Calculated properties

According to GGA-PBEsol, the [010] step on the (100) surface of cobalt (Fm-3m) (9-fold coordinated Co atom (neighbors within 2.94 Å) on the stepped (501) surface with 8.7 Å wide terraces and unreconstructed single-layer steps) has an outward displacement from the bulk position normal to the vicinal surface of 0.02 angstrom, a mean bond strain with respect to the bulk crystal of -0.4 %, a centroid of the occupied d-projected DOS with respect to E$_{F}$ of -2.09 eV and a site-resolved magnetic moment of 1.75 μB.